Formula	Symmetry	Case	Theory	Remark	Result	observed
Ag6 Pd2 Pt1	C2/m	(100) slab, film thickness 12.7 Å	PET-OMat-S (machine-learned potential)	-	surface energy per unit area 1.10 J/m²	-
Cl1 I1 Pd1 Se1	P-1	two-dimensional (2D) nanosheet, 2-layer	HSE06 hybrid DFT	doubtful: the cells may differ in a second way, such as a distortion that only some of them made, so their differences needn't come from the stated change	EA 4.56 eV	-
Ga1 Sc2 Zn1	P4/mmm	Li_Ga, 1-in-8 replacement	r²SCAN+SOC	-	average DOS within approximately ±0.4 eV of the Fermi level 0.628 states/eV per atom	-
Fe2 Si1	P-62m	Os_Fe (13-fold site), 1-in-18 replacement	r2SCAN meta-GGA	-	average DOS within approximately ±0.4 eV of the Fermi level 0.462 states/eV per atom; spin polarization ratio near the Fermi energy -58.33 %; net magnetic moment of the simulation cell (spin only) 37.97 μ_B; largest local spin magnetic moment μ_spin 2.627 μ_B	-
Al1 In1 Te3	P21/c	(001) slab, film thickness 11.1 Å	PBEsol+D3(BJ)	doubtful: it includes the strain energy of another functional's geometry	surface energy per unit area 0.59 J/m²	-
C1 P1 Ru2 Y1	Cmcm	(100) slab, film thickness 7.5 Å	r2SCAN meta-GGA	-	vacuum work function 4.02 eV	-
Ruddlesden-Popper Sr3Fe2O7	-	H_O (site 1 of 3), 1-in-28 replacement	r²SCAN+rVV10	-	average DOS within approximately ±0.4 eV of the Fermi level 0.110 states/eV per atom; net magnetic moment of the simulation cell (spin only) 32.5 μ_B; largest local spin magnetic moment μ_spin 3.489 μ_B	-
Fe1 Nb1 O6 Sr2	P21/c	-	DFT (PBEsol)	not the ground state	formation energy -2.61 eV per atom	-
Ge1 La1 O1 Rh1	P4/nmm	-	PBEsol+DMFT	-	largest screened d-shell local moment in the paramagnetic phase 0.017 μ_B; largest equal-time local magnetic moment of any d shell 1.189 μ_B; ratio of the quasiparticle effective mass to the band mass 1.048	-
Ca3 La4	I4/mmm	(101) slab, film thickness 11.1 Å	SOGGA	-	vacuum work function 2.83 eV	-
Au1 In4 Ti5	P4/mmm	(110) slab, film thickness 8.3 Å	r2SCAN meta-GGA	-	surface energy per unit area 1.40 J/m²	-
Al1 As4 B1 In2	Amm2	-	r2SCAN meta-GGA	-	a-axis length 3.989 Å; cell length b 7.971 Å; length of lattice vector c 11.57 Å; D_calc 5.118 g/cc; average nearest-neighbor distance ⟨d_NN⟩ 2.332 Å; average As nearest-neighbor distance 2.252 Å	-
Cu7 Ir1	P4/mmm	Vac_Ir^{×}, in the copper-rich limit, using a cell of 32 atoms	r2SCAN meta-GGA	-	defect formation enthalpy ΔH_f 1.18 eV	-
Au3 Ba1 Si1	C2/m	Ba_Au^{×} (8-fold site), pure-element reservoirs, 30-atom supercell	HSE06 hybrid DFT	doubtful: it includes the strain energy of another functional's geometry	defect formation enthalpy ΔH_f 1.15 eV	-
Al2 Cr1 Ga1	I4/mmm	W_Cr, 1-in-8 replacement	r²SCAN+rVV10	-	average DOS within approximately ±0.4 eV of the Fermi level 0.279 states/eV per atom; spin polarization ratio near the Fermi energy -11.42 %; net magnetic moment of the simulation cell (spin only) 1.034 μ_B; largest local spin magnetic moment μ_spin 2.877 μ_B	-
Ga1 In1 O4 Zn1	R3m	Mn_Zn, 1-in-4 replacement	HSE06 hybrid DFT	-	calculated widest gap in the density of states around E_F 1.677 eV; calculated HOMO-LUMO gap 1.677 eV; net magnetic moment of the simulation cell (spin only) 5 μ_B; largest local spin magnetic moment μ_spin 4.280 μ_B	undoped Ga1 In1 O4 Zn1 (R-3m): band gap 3.5 eV (single crystal)